Calculated properties

1. InN(0001):H, reaction Al(CH3)3(g) + H* → Al(CH3)2* + CH4(g) (exchange with a surface group; the molecule's C atom bonds to the surface group's H atom, and the rest of the molecule stays on the surface) at a surface In atom, 3/4 ML H, 1.30 nm² supercell: transition-state theory on r²SCAN+rVV10 (remark: not checked against measurements; a carrier lies partly on the slab's underside; the barrier may be largely the molecule's release from another site) lg(r/s⁻¹) per free surface site, gas → TS, 1 Torr, 400 °C -0.4, lg(r/s⁻¹) per free surface site, gas → TS, 1 Torr, 550 °C -0.3, lg(r/s⁻¹) per free surface site, gas → TS, 1 Torr, 700 °C -0.3, log10[k(400 °C)/s⁻¹], starting from the adsorbed state 4.0, log10[k(550 °C)/s⁻¹], starting from the adsorbed state 5.6, log10[k(700 °C)/s⁻¹], starting from the adsorbed state 6.6
2. germanium (100) surface in the 2×1 reconstruction with one hydrogen atom at each end of every dimer, etch step (*Ge)2(*GeH)Ge(NH2) + HF(g) → (*Ge)2GeF(NH2) + *GeH2 (HF breaking the Ge-Ge dimer bond), cell area 1.28 nm²: transition-state theory on RPBE//r²SCAN+rVV10 (remark: r2SCAN+rVV10 missed its lab check on barriers; a higher saddle may lie on the way) common logarithm of the rate in s⁻¹ per empty site for crossing the barrier from the gas at 1 Torr and 250 °C -7.0, common logarithm of the rate in s⁻¹ per empty site for crossing the barrier from the gas at 1 Torr and 600 °C -2.8, log base 10 of the per-second reaction rate constant of the adsorbed species at 25 °C -10.8, log base 10 of the per-second reaction rate constant of the adsorbed species at 250 °C -0.4, log base 10 of the per-second reaction rate constant of the adsorbed species at 600 °C 5.2
3. amorphous SiO2 with 4.1 OH per nm², reaction O-SiH2Me* + H2O → O-SiHMe(OH)* + H2 (co-reactant's ligand exchange; following O-H* + SiH3Me → O-SiH2Me* + H2; the grafted Si is bonded to one O of the surface), 1.45 nm² cell: transition-state theory on rev-vdW-DF2//r²SCAN+rVV10 (remark: r2SCAN+rVV10 missed its lab check on barriers; one patch of a glass that a learned potential made) log_10 r for barrier crossing from the gas phase (r in s⁻¹ per unoccupied site, p = 1 Torr, T = 100 °C) -6.9, log_10 r for barrier crossing from the gas phase (r in s⁻¹ per unoccupied site, p = 1 Torr, T = 200 °C) -5.4, log_10 r for barrier crossing from the gas phase (r in s⁻¹ per unoccupied site, p = 1 Torr, T = 300 °C) -4.4, log_10 r for barrier crossing from the gas phase (r in s⁻¹ per unoccupied site, p = 1 Torr, T = 400 °C) -3.7, base-10 log of the elementary-step rate constant, in s⁻¹, from the adsorbed initial state at 100 °C -4.1, base-10 log of the elementary-step rate constant, in s⁻¹, from the adsorbed initial state at 200 °C -1.0
4. clean Si₀.₅Ge₀.₅(001)-(2×1) strained to Si (−2.0%), reaction SiH3CH3(g) → SiH2CH3* + H* (dissociative adsorption; SiH2CH3 goes to the Ge atom and H to the Si atom) at the two atoms of one dimer (bare Si and bare Ge), 2.36 nm² supercell: transition-state theory on RPBE//r²SCAN+rVV10 (remark: r2SCAN+rVV10 missed its lab check on barriers; one random arrangement of the alloy) lg(r/s⁻¹) per free surface site, gas → TS, 1 Torr, 400 °C -1.5, lg(r/s⁻¹) per free surface site, gas → TS, 1 Torr, 600 °C -0.6, lg(r/s⁻¹) per free surface site, gas → TS, 1 Torr, 800 °C 0.0, lg(r/s⁻¹) per free surface site, gas → TS, 1 Torr, 1000 °C 0.5